Computed values

Tc on Ga's site in zinc-blende GaAs (F-43m) (net spin 1 μB at charge +1 and 0 μB at charge 0) was studied in HSE06 (remark: such energies were too low in their lab check), where its vertical emission energy if radiative (electron capture at charge +1) equals 1.14 eV, its vertical photoionization energy (electron release from charge 0) equals 1.29 eV, its vertical emission energy if radiative (hole capture at charge 0) equals 0.06 eV and its vertical photoionization energy (hole release from charge +1) equals 0.21 eV.
An O atom (in CO; bonded to C; one of 2 alike) of the adsorbed product of the step W(CO)5* → W(CO)4* + CO* (earlier: W(CO)6 dissociates at its bond to CO) on bare Al(111) (coverage 0.91 per nm²) was studied in r2SCAN on r2SCAN+rVV10 geometries (remark: the product may have lower forms), where its Bader charge of O (ground state) equals -1.11 e, its Bader charge of O (with the core hole, counting its charge) equals -0.73 e, its adsorbate's gain of Bader electrons with the core hole (which overstates the charge transfer) equals 1.14 and its range of the initial-state O 1s shifts over the like atoms (highest less lowest) equals 0.13 eV.
A random distribution of interstitial carbon in cobalt disilicide (Fm-3m, #225) (12.1 per 100 lattice sites, begun on the site that a DFT search chose, begun with parallel moments) was studied in PBEsol (remark: the interstitials may not be on their most stable site; many defects may have changed form on relaxing; some light atoms bonded to each other; not fully relaxed), where its root-mean-square displacement of the atoms from their lattice sites equals 0.33 Å, its largest principal strain against the perfect crystal at equal volume (in any cell, uncertain by up to 2 points) equals 2.2 %, its mean number of Si neighbors of an interstitial equals 2.5 and its mean number of Co neighbors of an interstitial equals 2.
The (Mg(Al)–Ga(Al)) defect complex in alpha-alumina (charge +2, spin 3/2, about C1 symmetry, nucleus: O with 3 Al at 1.90 to 1.99 Å, 2.69 Å from the atom with the most spin, the lower in isotropic coupling's size of 2 such) was studied in HSE06, where its principal ¹⁷O hyperfine value (smallest in size) equals 21.3 MHz, its principal ¹⁷O hyperfine value (middle in size) equals 23.4 MHz, its principal ¹⁷O hyperfine value (largest in size) equals -99.0 MHz and its core-polarization part of the isotropic ¹⁷O hyperfine coupling equals 34.9 MHz.
interstitial Y in amorphous Ti38B25N37 (relaxed from the largest voids, mean over sites) was studied in RPBE on r2SCAN geometries (remark: not checked against measurements; a learned potential made the glass), where its solution energy (against bulk Y) equals -0.90 eV.
Within PBEsol with a finer k-mesh on r2SCAN+rVV10 geometries, a wurtzite-structured Ga0.67Sc0.33N(0001) thin film with hafnium (0001) top and bottom electrodes shorted together (8 cation planes thick, ordered alloy with zigzag chains of the rarer cation, hcp Hf strained to fit the film, single domain) (remark: the same calculation in HSE06 missed its lab check; an interface reacted; rough, as the potential in the film isn't linear) is found to have an electron barrier (interface that the polarization points away from) of 0.68 eV, an electron barrier (interface that the polarization points toward) of 1.04 eV, a hole barrier (interface that the polarization points away from) of 2.30 eV and a hole barrier (interface that the polarization points toward) of 1.94 eV.
Within rev-vdW-DF2, interstitial F in the Mo(100) subsurface (1.3 F atoms/nm², most stable site up to 2.15 Å deep) (remark: this method missed its lab check on pure metals) is found to have an absorption energy (F taken from gaseous HF minus ½ H2, negative if exothermic) of 3.57 eV and an energy relative to F on the surface of 5.26 eV.
Within r2SCAN+rVV10, Hf0.25Zr0.75O2:Sc (Pca2₁, 12.5% cation-site substitution, 3.12% of O sites vacant for charge balance) (stress-free, one quasi-random Zr21Hf7Sc4O62 cell, uniform polarization reversal with oxygen crossing the cation planes, through Pbcm) (remark: this method missed its lab check; real films switch at far lower fields) is found to have an intrinsic coercive field from the path's steepest slope (forward) of 17.8 MV/cm and an intrinsic coercive field from the path's steepest slope (backward) of 18.7 MV/cm.
Within r2SCAN ΔSCF on r2SCAN+rVV10 geometries, an N atom (bonded to 2 C and Hf; one of 2 alike) of intact adsorbed HfCp(NMe2)3 on uncovered (110) face of tungsten (coverage 0.88 per nm²) (remark: its lab check passed, but had no case like this; partly dissociated, with a bond stretched by over 18%) is found to have a core-level N 1s binding energy (from the Fermi level, calibrated to one measured line) of 397.75 eV.
Within optB86b-vdW on r2SCAN geometries, tantalum diffusion via vacancies in zirconium diboride (P6/mmm, #191) (on Zr's site, paired with a vacancy of Zr, rich limits set by the pure elements or spontaneous vacancies, ignoring other compounds) (remark: the same calculation in r2SCAN missed its lab check; may not be converged with the cell's size; diffusion in real samples may be far faster) is found to have an activation energy of diffusion with equilibrium vacancies (Zr-rich) of 11.90 eV and an activation energy of diffusion with equilibrium vacancies (B-rich) of 8.74 eV.
Within r2SCAN, an O atom (bonded to 4 In; 2.46 Å from the defect) at interstitial H (charge -1; as a hydroxyl; nearest metals Ga at 2.4 Å, In at 2.7 Å, In at 2.7 Å, In at 2.9 Å and In at 3.1 Å) in a-In–Ga–Zn–O with cation ratio In:Ga:Zn = 4:1:1 (remark: such values missed their lab check; a learned potential made the glass; metals trap two of the electrons, and in HSE06 such forms are almost never as stable as charge +1; includes a lasting rearrangement of the glass) is found to have a quadrupole coupling C_Q of ¹⁷O of 2.76 MHz and a field-gradient asymmetry η of 0.57.
the gas-phase dissociative electron attachment e⁻ + Sc(OH)(OEt)2 → Sc(OEt)2 + OH⁻ was studied in B2GP-PLYP-D3(BJ)//ωB97X-D3(BJ) (remark: not checked against measurements), where its thermochemical threshold energy at 0 K equals 3.67 eV.
Within PBEsol on r2SCAN geometries, cadmium diffusion via vacancies in RuTi (Pm-3m, #221) (on Ru's site, paired with a vacancy of Ru) (remark: the same calculation in r2SCAN missed its lab check; an upper bound) is found to have an activation energy of diffusion at a fixed vacancy concentration of 3.90 eV.
The band of the N-H stretch of weakly hydrogen-bonded NH bonded to Hf and two Si (one mode per cell) at the reacting site after the step N-H* + Hf(NMe2)4 → N-Hf(NMe2)3* + HNMe2 on amorphous Si3N4 slab bearing 4.3 NH2 and 4.3 NH per square nanometer of surface (1.2 nm² cell) was studied in rev-vdW-DF2 (remark: such values missed their lab check in r2SCAN+rVV10; one small patch, and a learned potential made the glass; the product may have lower forms), where its harmonic wavenumber equals 3166 cm-1.
Within rev-vdW-DF2, solid Ca(C13H25N2)2 (C13H25N2 has SMILES CC(=CC(C)=NC(C)(C)C)[N-]C(C)(C)C) (molecular crystal, space group P21/c, 4 formula units per primitive cell, hypothetical packing copied from the Sr analogue) is found to have a density of 1.099 g/cm³ and a lattice constant along the unique axis of 11.218 Å.
Within r2SCAN+rVV10, a CuInP2S6-type AgScP2Se6 monolayer (relaxed from a polar start, dipole pointing up) (remark: not checked against measurements; it has no polar well) is found to have a thickness between its outer atomic planes of 3.51 Å and an electrostatic potential step (vacuum above minus below) of 0.002 V.
Within LAK on r2SCAN geometries, an O atom (bonded to 2 Ga and 1 Zn; 3.12 Å from the defect) at an O vacancy (charge +2; the missing O was bonded to 2 Ga and 2 Zn; nearest metals Ga at 2.1 Å, Zn at 2.2 Å, Ga at 2.4 Å, Ga at 3.5 Å and Zn at 3.5 Å) in gallium zinc oxide (amorphous, 2 Ga per 1 Zn) (remark: such values missed their lab check; a learned potential made the glass; includes a lasting rearrangement of the glass) is found to have a quadrupole coupling C_Q of ¹⁷O of 4.95 MHz.
A Zn atom (bonded to 4 O; 2.86 Å from the defect) at an O vacancy holding two H (charge +2; as one H on metal and a hydroxyl; the missing O was bonded to 1 Ga and 3 Zn; nearest metals Zn at 1.8 Å, Zn at 1.9 Å, Ga at 2.2 Å, Zn at 2.9 Å and Ga at 3.3 Å) in a-In–Ga–Zn–O with cation ratio In:Ga:Zn = 1:3:2 was studied in r2SCAN (remark: not checked against measurements; a learned potential made the glass; without the cell's charged background, about 0.2 eV higher per unit of positive charge; with the core hole its sign may differ), where its initial-state Zn 1s binding-energy shift (relative to its element's mean in the defect-free film) equals -0.06 eV and its initial-state Zn 1s binding-energy shift (relative to the same atom without the defect) equals 0.04 eV.
A Zn atom (bonded to 5 O; 3.43 Å from the defect) at an O vacancy holding one H (charge -1; as H on metal; the missing O was bonded to 1 Ga and 3 Zn; nearest metals Zn at 1.7 Å, Ga at 2.1 Å, Zn at 2.5 Å, Zn at 2.8 Å and In at 2.8 Å) in amorphous In-Ga-Zn oxide (In:Ga:Zn = 2:1:2) was studied in r2SCAN (remark: such values missed their lab check; a learned potential made the glass; it may ionize in a larger cell; metals trap two of the electrons, and in HSE06 such forms are almost never as stable as charge +1), where its quadrupole coupling C_Q of ⁶⁷Zn equals 9.5 MHz and its field-gradient asymmetry η equals 0.53.
Within harmonic transition-state theory on r2SCAN+rVV10//rev-vdW-DF2, *CH3N(C)CH2CHCH2 → *CH3N(C)CH2CCH2 + *H over Ni(111) (remark: the same calculation in rev-vdW-DF2 missed its lab check on barriers) is found to have a log10 of the forward rate constant in s⁻¹ (200 °C) of 7.7, a log10 of the forward rate constant in s⁻¹ (300 °C) of 8.7, a log10 of the forward rate constant in s⁻¹ (400 °C) of 9.4 and a log10 of the backward rate constant in s⁻¹ (300 °C, per site at unit coverages) of 8.3.
a free-standing (001) slab of antipolar orthorhombic (Pbca) ZrO2 with 6 cation layers (indexed on a 10.1 × 5.3 × 5.1 Å cell, with 2 × (O replaced by 2 F) on each face per 53 Å² cell) was studied in r2SCAN+rVV10 (remark: not checked against measurements), where its surface energy (mean of both faces, relative to the crystal and free HF and H2O at 0 K) equals 0.12 J/m2, its energy relative to the bulk monoclinic (P21/c) phase and free HF and H2O at 0 K equals 53.4 meV per cation, its energy of the crystal that it was cut from relative to the bulk monoclinic (P21/c) phase equals 21.0 meV per cation and its magnitude of the difference between its faces' vacuum levels equals 0.00 eV.
An ordered monolayer of the alkyne C20H38 (C-H* + R-C≡CH → C-CH=CHR*, R = octadecyl) on diamond(111), with one H on each top C atom (5.21 molecules per nm², 2 per cell) was studied in rev-vdW-DF2 (remark: this kind of calculation missed its lab check; such tilts were far too large), where its mean tilt of the tails from the surface normal equals 26.5 degrees.
Within r2SCAN molecular dynamics, the recoil ejection of ZnCl from the surface of wurtzite ZnO (10-10) slab, initially bare and then modified by exchanging O for 2 Cl (4.5 per nm²) (kick along the outward normal to the group ZnCl as a whole with ligands that it shared with its neighbours, which has 1 Zn-O, 2 Zn-Cl and 1 Cl-Zn bonds to the surface and whose Zn lies 1.23 Å below the highest atom, 1.34 nm² cell at 0 K) (remark: not checked against measurements; may be off, as the trajectory didn't conserve energy well; the threshold for a recoil of one of its atoms alone could be quite different) is found to have a threshold recoil energy (at which the Zn leaves as Zn2Cl4) of 9.01 eV.
Within optB88-vdW//rev-vdW-DF2, the reaction Ru(acac)2(CO)2* → Ru(acac)2(CO)* + CO* on Al-terminated RuAl(100) precovered with 11.2 H per nm² (1.61 nm² cell, acac: acetylacetonate) (remark: the same calculation in rev-vdW-DF2 missed its lab check on clean surfaces' barriers) is found to have an activation barrier from the adsorbed reactant of 1.01 eV.
Within HSE06, Pt adsorbed on free-standing monolayer 1T-ZrSe2 (remark: a hybrid suits the metal reservoir poorly; not checked against measurements) is found to have a formation energy when neutral (from fcc Pt) of 0.59 eV.
Within r2SCAN+rVV10, an As atom (bonded to 3 Pt of the surface) of reacted AsH3 (split into As (on Pt) and 3 × H (on Pt)) on uncovered (111) face of platinum (coverage 0.94 per nm²) (remark: other products may be lower) is found to have a shortest bond length As-Pt (to the surface) of 2.37 Å, a longest bond length As-Pt (to the surface) of 2.40 Å and a height above the adsorbate-free surface's top heavy atom of 1.8 Å.
Within r2SCAN, Al(La) in A-type lanthanum oxide (charge -1, Cs but nearly C3v symmetry, local vibrational mode: the 2nd highest of 4) (remark: its lab check passed, but had no case like this) is found to have a harmonic wavenumber of 683 cm-1.
Within r2SCAN, an In atom (bonded to 6 O at 2.12 to 2.36 Å) in indium zinc oxide (amorphous, 1 In per 1 Zn) (defect-free, quenched sample 6) (remark: such values missed their lab check, which had only other elements; a learned potential made the glass) is found to have a quadrupole coupling C_Q of ¹¹⁵In of 183 MHz and a field-gradient asymmetry η of 0.54.
Within ωB97X-D3(BJ), an intermediate in the gas-phase ligand-exchange reaction VOCl3 + AlH(CH3)2 → VH(O)Cl2 + Al(CH3)2Cl (singlet, with both the old and the new bonds, off the path) is found to have an entropy at 298 K and 1 bar relative to the separated reactants of -166.9 J/(mol K), a V-Al distance (additional bond between the two reactants) of 2.97 Å, a V-Al Mayer bond order (additional bond between the two reactants) of 0.22 and a total Hirshfeld charge on the first reactant's atoms of -0.08 e.
an O vacancy with added H and F near the interface of SiO2 on Si0.75Ge0.25(001) strained to Si (0.3 Å into the Si0.75Ge0.25 from interface 1) was studied in HISS (remark: one site in one model; not checked against measurements), where its passivation reaction energy (negative if exothermic) exchanging atoms with H2 molecules and F2 molecules (Fermi level at mid-gap of Si0.75Ge0.25) equals -4.71 eV and its passivation reaction energy (negative if exothermic) from HF (Fermi level at mid-gap of Si0.75Ge0.25) equals -1.67 eV.
polar orthorhombic (Pca21) Hf0.5Zr0.5O2 with Y on 6.25% of the cation sites and Cl on 3.12% of the anion sites (stress-free, one quasi-random Hf15Zr15Y2O62Cl2 cell) was studied in LDA (remark: not checked against measurements), where its Hill bulk modulus equals 213 GPa and its Hill shear modulus equals 106 GPa.
Within ωB97M-V/C-PCM//B3LYP-D4, Ge–N bond cleavage in GeF3-NH2 (a cluster model of an oxidized germanium nitride surface) by OH⁻ in aqueous solution (3 further explicit waters, etchant at 1 mol/L, associative path) (remark: this method missed its lab check) is found to have a Gibbs energy barrier at 25 °C (largest rise from the reactants or any minimum reached first) of 43.9 kJ/mol and a log10 of the Eyring rate per bond in s⁻¹ (25 °C, 1 mol/L of etchant) of 5.1.